Calculated properties

## amorphous Ga-Zn oxide (Ga:Zn = 1:2), 24 Ga atoms, defect-free, quenched sample 3
r2SCAN results
remark: not checked against measurements; a learned potential made the glass
average initial-state chemical shift in Ga 1s binding energy for the 23 sites that are 4-fold coordinated by oxygen, referenced to the mean over all gallium sites: 0.00 eV